Calculated properties

Compound  Symmetry  Case  Theory  Result
orthorhombic tantalum molybdenum selenide (TaMoSe4)  No. 59  nanosheet, 2L  PBE+D3(BJ)  average nearest-neighbor distance ⟨dNN⟩ 2.554 Å; vertical height h between the lowest and highest atoms 9.694 Å; average interlayer spacing 6.312 Å
barium silicide (BaSi2)  -  (11-20) surface slab, ~10 Å thick, outermost Ba replaced by Sc  DFT (LDA)  average nearest-neighbor distance ⟨dNN⟩ 2.658 Å; vertical height h between the lowest and highest atoms 8.334 Å; distance from a substituted site to the nearest host atom in the film 3.136 Å